Simulation summary

| Crystal | Space group | System | measured | Method | Theoretical E_gap [eV] |
|---|---|---|---|---|---|
| B2 ZnY | Pm-3m, #221 | at 4 GPa | ZnY (Pm-3m) at ambient pressure: band gap 0 eV (a metal, no gap) | PBE+SOC | 0.0 |